Computed values

Formula; Space group; System; Functional; Remark; Result
atomic F adsorbed on Rh(111) precovered with 11.9 F per nm²; -; 1.01 nm² cell; rev-vdW-DF2; -; "sum of net atomic Bader charges over the adsorbate -0.47 e; change in work function due to adsorption 0.01 eV; highest harmonic vibrational frequency of the adsorbate 536 cm⁻¹"
ordered Ga0.125Al0.875N; Cm, #8; point defect C_N, ordered alloy, 2a site coordinated by 3 Al and 1 Ga at an average distance of 1.91 Å, under the growth conditions most favorable for this defect, Δμ_C = 0 eV and Δμ_N = -1.3 eV relative to the elemental phases; r2SCAN with HSE06 band edges; "the defect may not keep this charge in a larger cell; an unsure finite-size correction; not checked against measurements"; defect formation energy ΔHD,q (q = +4, EF = EV) 2.70 eV
IrSi; Pnma; He trapped at a vacancy of Si; r2SCAN+rVV10 on rescaled r2SCAN geometries; not checked against measurements; "base-10 logarithm of the number of vacancies per host atom needed to bind half of the helium atoms at 100 °C -27.7; base-10 logarithm of the number of vacancies per host atom needed to bind half of the helium atoms at 400 °C -15.8; base-10 logarithm of the number of vacancies per host atom needed to bind half of the helium atoms at 800 °C -10.4"
the aqueous cleavage of the Si-N bond of Si(OH)3-NHSiH3 (a cluster model of silicon nitride) by OH⁻; -; 6 further explicit waters, etchant at 1 mol/L, associative path; B3LYP-D4/C-PCM; "this method missed its lab check; ωB97M-V's Si-N barriers are far below those from measured etch rates"; increase in Gibbs energy at 25 °C across the pair of points setting the barrier in ωB97M-V 77.5 kJ/mol
Al(CH3)2 on Al/Sc-terminated Al3Sc(111) with preadsorbed acac (2.5 nm⁻²); -; 2.03 nm² cell, acac: acetylacetonate; r2SCAN+rVV10//rev-vdW-DF2; the same calculation in rev-vdW-DF2 missed its lab check on clean surfaces; energy of formation from Al(s), CH4(g) and H2(g) 0.23 eV
bulk diffusion of Si in fcc Ir; -; -; r2SCAN; this method missed its lab check; migration energy of the Si–vacancy pair on Ir sites 1.70 eV
a-GeSe; -; reaction Ge-Se + CH3OH → Ge-OCH3 + H-Se of one molecule with one Ge-Se bond, once the molecule has reacted with one 2.36 Å bond between the attacked Ge (bonded to 4 Se) and the leaving Se (bonded to 2 Ge, bond angle 97°), selected for its low transition state; r2SCAN+rVV10; a learned potential made the glass; "net Bader charge of the germanium atom under attack 1.31 e; AIM charge on the departing selenium atom -0.14 e; net atomic charge of the molecule's O from Bader analysis -1.17 e; q_Bader(transferred H) -0.10 e"
tetragonal (P42/nmc) HfO2 with Y on 6.25% of the cation sites and Mo on 3.12% of the cation sites; -; stress-free, one quasi-random Hf29Y2MoO64 cell; r2SCAN+rVV10; "this method missed its lab check; the cell is held, and may deform if free; functionals disagree widely"; "average clamped static dielectric constant 53.1; lowest principal low-frequency permittivity at constant strain, electronic plus ionic 20.6; intermediate principal static dielectric constant at constant strain 56.7; largest principal static εr at constant strain 81.9"
InAl3P4; P-43m; C on P's site, an ordered alloy; DD-RSH-CAM; this method missed its lab check; "most positive stable charge 0.00 e; lowest stable defect charge state -1 e"
Pb segregated at the Σ5 (310)[001] symmetric tilt grain boundary in bcc Mo; -; solute concentration at the boundary of 1 atom/0.78 nm²; r2SCAN; not checked against measurements; E(solute at its most stable site on either fracture surface) − E(solute on a substitutional site in bulk Mo) -4.13 eV
amorphous 2:1:2 indium-gallium-zinc oxide; -; "O atom (bonded to 3 In and 1 Zn; 3.00 Å from the defect) at an O vacancy with one H 2.2 Å away (charge -1; as H on metal; the missing O was bonded to 1 In and 3 Zn; the metals nearest to the vacant site are Zn at 1.5 Å, In at 1.9 Å, Zn at 2.4 Å, Zn at 2.5 Å and Zn at 3.7 Å)"; r2SCAN; "such values missed their lab check; a learned potential made the glass; metals trap two of the electrons, and in HSE06 such forms are almost never as stable as charge +1"; "¹⁷O quadrupole coupling constant (C_Q) 1.41 MHz; quadrupolar asymmetry parameter ηQ 0.70"
amorphous 3:1:1 indium-gallium-zinc oxide; -; "Ga atom (bonded to 5 O; 3.94 Å from the defect) at interstitial H (charge -1; as H on metal; nearest metals In at 1.8 Å, In at 2.2 Å, In at 2.8 Å, Ga at 3.6 Å and In at 3.6 Å)"; r2SCAN; "such values missed their lab check; a learned potential made the glass; the structure isn't a minimum in HSE06; usually not the lowest form at this charge; includes a lasting rearrangement of the glass"; "⁷¹Ga C_Q -32.1 MHz; quadrupolar asymmetry parameter ηQ 0.34"
dimerized Ge(100)-(2×1) slab with one Ge–OH and one Ge–H bond per dimer (all Ge–OH on the same side of the row); -; "band of the N-C stretch of CH3 bonded to N (mixed with the N-C stretch of CH2 bonded to C and N; the higher in wavenumber of 2 such; 3 modes per cell) at the reacting site after the step O-H* + Hf(NEtMe)4 → O-Hf(NEtMe)3* + HNEtMe, 1.3 nm² surface cell"; r2SCAN+rVV10; "not checked against measurements; the product may have lower forms"; IR band intensity per simulation cell (electric field along the surface normal) 41 km/mol
Pd(111) (clean surface); -; "Cl atom (bonded to 3 Pd of the surface; one of 2 alike) of reacted Si2Cl6 (split into Cl3Si (on Pd), 2 × Cl (on Pd) and ClSi (on Pd)), surface concentration Γ = 0.95 nm⁻²"; PBEsol ΔSCF on r2SCAN+rVV10 geometries; "not checked against measurements; other products may be lower"; BE(Cl 2p3/2) + Φ(adsorbate-free surface) − BE(Cl 2p3/2, Cl bonded to Si in Si2Cl6 gas) -2.99 eV
amorphous InGaZnO4; -; "O atom (neighbours Ga at 1.85 Å (which has 4 O), Zn at 2.01 Å (2 O), In at 2.11 Å (5 O); 3.26 Å from the defect) at an O vacancy with one H 2.2 Å away (charge -1; as H on metal; the missing O was bonded to 1 Ga and 2 Zn; the metals nearest to the vacant site are Zn at 1.6 Å, Ga at 1.7 Å, Zn at 1.7 Å, Zn at 2.7 Å and Zn at 3.3 Å)"; r2SCAN; "such values missed their lab check; a learned potential made the glass; it may ionize in a larger cell; metals trap two of the electrons, and in HSE06 such forms are almost never as stable as charge +1"; "¹⁷O quadrupole coupling constant (C_Q) 5.82 MHz; quadrupolar asymmetry parameter ηQ 0.24"
an O vacancy near the interface of SiO2 on the polar faces of 4H-SiC (model 3); -; 0.6 Å into the amorphous SiO2 from interface 2, the C face, (000-1), of 4H-SiC against SiO2, total charge 0, reaction: Si-C + HF → Si-F + H-C; RPBE; "one path at one site in one model; may include a change elsewhere in the stack; not checked against measurements"; "forward activation energy 2.58 eV; reverse reaction barrier 3.29 eV; ΔE = E_final − E_initial -0.71 eV"